## Al2InGaN4 (I-4)
DFT (r2SCAN) results
Voigt–Reuss–Hill shear modulus: 103.0 GPa
Young's modulus E in the Hill approximation: 261.1 GPa
ΔH$_{mix}$ relative to In$_{3}$GaN$_{4}$ (I$\bar{4}$2m) and Al$_{3}$GaN$_{4}$ (I$\bar{4}$2m): 22.29 meV/atom
Poisson's ratio from the Hill-averaged bulk and shear moduli: 0.268
empirical-model Hv: 15.55 GPa
longitudinal sound speed in the polycrystalline material: 7.917 km/s

## ZnAg$_{3}$Y$_{4}$ (P4/mmm), (110) face, 10.1 Å thick film
DFT-PBEsol results
computed E$_{gap}$: 0.00 eV

## Zn$_{2}$CdMg$_{2}$S$_{5}$ (I$\bar{4}$m2), arsenic at the sulfur position (next to 2 Cd and 2 Mg), substitution level 1/25
hybrid DFT (HSE06) results
lattice parameter a: 3.953 angstrom
cell parameter along the c axis: 28.43 angstrom
average distance from the dopant site to its 4 nearest neighbors: 2.600 angstrom
relative change in volume per atom: 0.602 %

## V$_{2}$InYO$_{8}$ (I$\bar{4}$m2)
DFT (r2SCAN) results
electron effective mass: 2.00 m_0

## Pb$_{4}$GeTe$_{5}$ (I4), (100) face, 15.0 Å thick film
DFT-PBEsol results
surface energy σ: 0.28 J m-2

## β-USi2 (P6/mmm), (11-20) surface, 8.0 Å film
hybrid DFT (HSE06) results
remark: doubtful: the cells may be in different spin or electronic states, so their differences needn't come from the stated change
net magnetic moment μ: 0.78 μ_B/atom

## Li$_{3}$H$_{3}$N$_{2}$ (Pm), neutral nitrogen vacancy (4-fold site), simulation box of 32 atoms
DFT-PBEsol results
average outward movement of the atoms coordinating the defect site: -0.336 angstrom
largest displacement of a host atom: 0.392 angstrom

## ThK$_{4}$O$_{4}$ (C2/m), neutral interstitial oxygen, 27-atom supercell, referenced to the pure elements
r2SCAN+rVV10 results
formation energy: -0.32 eV

## PbAgCs$_{2}$Cl$_{6}$ (Fm$\bar{3}$m)
SevenNet-0 (machine-learned potential) results
heat of formation: -1.39 eV atom⁻¹

## B5PAs3Sb (R3m), (11-20) surface, 3.4 Å film
DFT (LDA) results
remark: doubtful: it includes the strain energy of another functional's geometry
surface energy σ: 1.22 J m-2

## Rh$_{4}$WMg$_{3}$ (I4/mmm), (100) face, 4.3 Å thick film
DFT (r2SCAN) results
average nearest-neighbour interatomic distance: 2.557 angstrom
distance between the top and bottom atomic planes of the slab: 3.564 angstrom
shortest nearest-neighbor distance: 2.378 angstrom

## CoScC$_{2}$ (P4/nmm), (100) face, 5.0 Å thick film
DFT-PBEsol results
density of states N(E) averaged over approximately E$_{F}$ ± 0.2 eV: 0.596 states/eV per atom